Calculated properties

When a Si atom (bonded to 3 O at 1.64 to 1.65 Å and 1 Si at 2.43 Å; 1.3 Å into the amorphous SiO2 from the interface) in a stack of SiO2 on Si(001) under 1.5% biaxial tension is calculated with HSE06 ΔSCF (remark: atoms' shifts narrowly missed their lab check; one small model of the interface; the frozen core made Si's shifts 12% too large in test molecules; includes this model's interface dipole), the core-level Si 2p binding-energy shift (relative to the mean line inside the Si) is 3.13 eV.